Relaxed structures from a DFT study of the gas-phase ligand exchange ZnCl2 + SiH(CH3)3 → ZnHCl + SiCl(CH3)3

They can include metastable forms and fragments. Learned potentials proposed many of the starting structures.

The reactants' complex (3 C, 2 Cl, 10 H, 1 Si and 1 Zn atoms, singlet), relaxed in ωB97X-D3(BJ):
17
pbc="F F F"
Zn 0.884 0.077 2.475
Cl -0.805 0.709 3.6
Cl 2.728 -0.936 2.163
C -1.423 1.302 -0.848
H -1.06 2.272 -1.222
H -1.985 0.812 -1.66
H -2.117 1.49 -0.015
Si -0.017 0.22 -0.293
H 0.653 1.011 0.833
C 1.314 -0.036 -1.563
H 1.689 0.923 -1.951
H 2.158 -0.586 -1.119
H 0.927 -0.622 -2.413
C -0.631 -1.398 0.412
H 0.188 -2.041 0.771
H -1.143 -1.949 -0.394
H -1.36 -1.25 1.224
